Calculations on UCsH₂Br₈ (P1̄, No. 2) with r2SCAN+rVV10 yield an average Bader volume of Cs of 39.0 Å^3, an average Bader volume of U of 18.5 Å^3, an average Bader volume of H of 5.3 Å^3 and an average Bader volume of Br of 37.9 Å^3.
Calculations on MgRu5Ga6 (Immm) with DFT-r2SCAN yield an average Bader volume of Mg of 5.2 Å^3, an average Bader volume of Ru of 17.6 Å^3 and an average Bader volume of Ga of 12.3 Å^3.
With r2SCAN+rVV10, we obtain for TaTeS (P2₁/m, No. 11) an average Bader volume of Ta of 14.0 Å^3, an average Bader volume of Te of 31.7 Å^3 and an average Bader volume of S of 24.3 Å^3.
With DFT-r2SCAN, we obtain for Ni4Ge3Si (P21/m) an average Bader volume of Ni of 11.9 Å^3, an average Bader volume of Ge of 14.4 Å^3 and an average Bader volume of Si of 12.6 Å^3.
Calculations on ZrIrZn11 (C2/m) with DFT-r2SCAN yield an average Bader volume of Zr of 16.2 Å^3, an average Bader volume of Ir of 20.4 Å^3 and an average Bader volume of Zn of 14.0 Å^3.
Calculations on BiCu₂Pd₈ (C2/m, No. 12) with DFT-r2SCAN yield an average Bader volume of Pd of 15.7 Å^3, an average Bader volume of Cu of 11.5 Å^3 and an average Bader volume of Bi of 17.8 Å^3.
With DFT-r2SCAN, we obtain for ZnCdGe₂P₄ (I4̄, No. 82) an average Bader volume of Cd of 20.7 Å^3, an average Bader volume of Zn of 14.8 Å^3, an average Bader volume of Ge of 16.8 Å^3 and an average Bader volume of P of 25.1 Å^3.
With r2SCAN+rVV10, we obtain for Ba₄GeAs₄ (P4₂/nmc, No. 137) an average Bader volume of Ba of 29.9 Å^3, an average Bader volume of Ge of 17.4 Å^3 and an average Bader volume of As of 41.0 Å^3.
With r2SCAN+rVV10, we obtain for ordered BaSe₀.₅S₀.₅ (I4₁/amd, No. 141) an average Bader volume of Ba of 28.2 Å^3, an average Bader volume of Se of 42.4 Å^3 and an average Bader volume of S of 38.7 Å^3.
With r2SCAN+rVV10, we obtain for I (Immm, No. 71) an average Bader volume of I of 40.2 Å^3.
Calculations on Pt₄Ca₂P₃ (I4̄m2, No. 119) with DFT-r2SCAN yield an average Bader volume of Ca of 12.6 Å^3, an average Bader volume of Pt of 22.0 Å^3 and an average Bader volume of P of 15.8 Å^3.
Calculations on IrRhCa₂Si₂ (Ibam, No. 72) with DFT-r2SCAN yield an average Bader volume of Ca of 15.0 Å^3, an average Bader volume of Rh of 19.3 Å^3, an average Bader volume of Ir of 22.8 Å^3 and an average Bader volume of Si of 22.7 Å^3.
With DFT-r2SCAN, we obtain for ordered YMg₀.₅Zn₀.₅ (P4/mmm, No. 123) an average Bader volume of Y of 20.5 Å^3, an average Bader volume of Mg of 29.4 Å^3 and an average Bader volume of Zn of 30.3 Å^3.
With DFT-r2SCAN, we obtain for Ir₃CaBa₄O₁₂ (C2/m, No. 12) an average Bader volume of Ba of 23.2 Å^3, an average Bader volume of Ca of 10.6 Å^3, an average Bader volume of Ir of 11.2 Å^3 and an average Bader volume of O of 13.1 Å^3.
Calculations on CeZn (Pm-3m) with DFT-r2SCAN yield an average Bader volume of Ce of 24.4 Å^3 and an average Bader volume of Zn of 25.3 Å^3.
With DFT-r2SCAN, we obtain for SnCu₂Pa (P6₃/mmc, No. 194) an average Bader volume of Pa of 21.4 Å^3, an average Bader volume of Cu of 15.2 Å^3 and an average Bader volume of Sn of 23.4 Å^3.
Calculations on C₂₆H₃₄N₈NiO₆S₂ (P1̄, No. 2) with r2SCAN+rVV10 yield an average Bader volume of N of 11.3 Å^3, an average Bader volume of H of 5.9 Å^3, an average Bader volume of Ni of 8.6 Å^3, an average Bader volume of C of 9.3 Å^3, an average Bader volume of O of 15.8 Å^3 and an average Bader volume of S of 33.5 Å^3.
With DFT-r2SCAN, we obtain for Al₂CoTa₃C (Fd3̄m, No. 227) an average Bader volume of Ta of 14.9 Å^3, an average Bader volume of Co of 22.1 Å^3, an average Bader volume of Al of 9.0 Å^3 and an average Bader volume of C of 11.1 Å^3.
Calculations on GaCu₂La₃ (Cmmm, No. 65) with DFT-r2SCAN yield an average Bader volume of La of 24.4 Å^3, an average Bader volume of Cu of 24.9 Å^3 and an average Bader volume of Ga of 27.7 Å^3.
Calculations on GdP₇ (P2₁/c, No. 14) with DFT-r2SCAN yield an average Bader volume of Gd of 17.9 Å^3 and an average Bader volume of P of 19.6 Å^3.
Calculations on NbAuSe₂ (P6₃/mmc, No. 194) with DFT-r2SCAN yield an average Bader volume of Au of 25.9 Å^3, an average Bader volume of Nb of 14.4 Å^3 and an average Bader volume of Se of 22.7 Å^3.
With r2SCAN+rVV10, we obtain for C11H12ClNO4 (P-1) an average Bader volume of C of 9.1 Å^3, an average Bader volume of H of 4.4 Å^3, an average Bader volume of O of 17.1 Å^3, an average Bader volume of N of 12.4 Å^3 and an average Bader volume of Cl of 33.7 Å^3.
Calculations on WC-type ZrTe with DFT-r2SCAN yield an average Bader volume of Zr of 17.9 Å^3 and an average Bader volume of Te of 30.7 Å^3.
Calculations on AgCoCaGe (P4/nmm, No. 129) with DFT-r2SCAN yield an average Bader volume of Ca of 14.2 Å^3, an average Bader volume of Co of 13.8 Å^3, an average Bader volume of Ag of 26.1 Å^3 and an average Bader volume of Ge of 23.6 Å^3.
Calculations on ZnCu₂Ca₃ (P4/mmm, No. 123) with DFT-r2SCAN yield an average Bader volume of Ca of 15.0 Å^3, an average Bader volume of Cu of 30.0 Å^3 and an average Bader volume of Zn of 31.8 Å^3.
Calculations on CeSBr₃ (C2/m, No. 12) with r2SCAN+U yield an average Bader volume of Ce of 19.3 Å^3, an average Bader volume of S of 28.8 Å^3 and an average Bader volume of Br of 35.5 Å^3.
Calculations on RhCoFe₂ (P4/mmm, No. 123) with DFT-r2SCAN yield an average Bader volume of Fe of 10.7 Å^3, an average Bader volume of Co of 12.3 Å^3 and an average Bader volume of Rh of 16.4 Å^3.
Calculations on NiTa₄P (P4/mcc, No. 124) with DFT-r2SCAN yield an average Bader volume of Ta of 15.7 Å^3, an average Bader volume of Ni of 13.9 Å^3 and an average Bader volume of P of 15.8 Å^3.
With DFT-r2SCAN, we obtain for IrNiTaMg (F4̄3m, No. 216) an average Bader volume of Mg of 4.9 Å^3, an average Bader volume of Ta of 14.0 Å^3, an average Bader volume of Ni of 15.1 Å^3 and an average Bader volume of Ir of 25.2 Å^3.
Calculations on Ta₂Si (Pnma, No. 62) with DFT-r2SCAN yield an average Bader volume of Ta of 15.7 Å^3 and an average Bader volume of Si of 17.3 Å^3.
With r2SCAN+U, we obtain for pyrochlore V₂Er₂O₇ an average Bader volume of Er of 12.2 Å^3, an average Bader volume of V of 6.9 Å^3 and an average Bader volume of O of 12.1 Å^3.
Calculations on Y6WTe2 (P-62m) with r2SCAN+rVV10 yield an average Bader volume of Y of 19.8 Å^3, an average Bader volume of W of 48.1 Å^3 and an average Bader volume of Te of 41.2 Å^3.